According to r2SCAN meta-GGA, Sc5Si3 on Si(001), with segregated P has an interface energy of 0.57 J/m².
According to r2SCAN meta-GGA, Ir on AlN(0001) has an interface energy of 2.67 J/m².